First-principles data

Calculations on Ti2PtSiGe (space group Pmc21) with DFT (PBEsol) yield a volume per atom of 15.0 A^3/atom.

With r2SCAN meta-GGA, we obtain for Li3N (space group P6/mmm) (remark: without LO-TO splitting) a highest Γ-point phonon frequency of 682 1/cm.

With DFT (PBEsol), we obtain for TaRuCoCu (space group Pmmm) a lowest ω$_{opt}$(Γ) (< 0 if imaginary) of 144.9 1/cm.

With DFT (PBEsol), we obtain for orthorhombic ZrPtGe (space group Pnma, orthorhombic) an average DOS within approximately ±0.4 eV of the Fermi level of 0.286 states/eV per atom, a Hill shear modulus of 91.80 GPa, a Hill Young's modulus E$_{H}$ of 236.7 GPa, a ν (Hill average) of 0.289, a polycrystalline P-wave velocity of 5.116 km/s and a S-wave velocity of the polycrystalline material of 2.785 km/s.

With MACE-MPA-0 (machine-learned potential), we obtain for TiFe2Ga (space group P4/mmm) a lowest ω$_{opt}$(Γ) (< 0 if imaginary) of 160.5 1/cm.

With DFT (PBEsol), we obtain for rhombohedral NaRb$_{2}$Ag$_{3}$BiSb (space group R3m, rhombohedral) a density ρ of 5.387 g/cm³, an average nearest-neighbor distance of 3.002 Å, a length of lattice vector a of 6.236 Å, a c lattice constant of 23.30 Å and an average distance from the Na site to its 18 nearest neighbors of 4.182 Å.

With MS-PBEl, we obtain for rhombohedral Cd$_{3}$Hg$_{2}$SSe$_{4}$ (space group R3m, rhombohedral) (uniaxial [0001] strain of +1%) an elastic strain energy of 0.452 meV atom⁻¹ and an applied uniaxial stress (σ > 0 for tension) of 0.616 GPa.

With HISS, we obtain for tetragonal TiPtNi$_{2}$Ge$_{2}$ (space group P4mm, tetragonal) an average DOS within approximately ±0.2 eV of the Fermi level of 0.610 states/eV per atom.

Calculations on trigonal Zr$_{4}$S$_{2}$Se$_{5}$Te (space group P3m1, trigonal) ((0001) in-plane biaxial strain of +0.75%) with r²SCAN+D3(BJ) yield a strain perpendicular to the (0001) plane of -0.364 %.

With DFT (PBEsol), we obtain for tetragonal Ca$_{2}$CuGa$_{3}$Al$_{4}$ (space group P$\bar{4}$m2, tetragonal) an average DOS within approximately ±0.2 eV of the Fermi level of 0.220 states/eV per atom, a Hill shear modulus of 28.74 GPa, a Hill Young's modulus E$_{H}$ of 75.56 GPa, a C11 of 112.7 GPa, a C12 of 41.80 GPa and a C13 of 39.23 GPa.

Calculations on Heusler MnCo$_{2}$Si (space group Fm$\bar{3}$m, cubic) ((001) in-plane biaxial strain of +1.2%) with DFT (PBEsol) yield a density ρ of 7.686 g/cm³, an average nearest-neighbor distance of 2.416 Å, a minimum first-shell coordination distance d$_{min}$ of Si of 2.416 Å, a first-shell Si bond distance (max.) of 2.416 Å and a strain perpendicular to the (001) plane of -1.279 %.

With HSE06 hybrid DFT, we obtain for monoclinic tristrontium tungstate (space group C2/m, monoclinic) ((010) in-plane biaxial strain of +2%) a first-shell W bond distance (max.) of 1.940 Å and a strain perpendicular to the (010) plane of -1.577 %.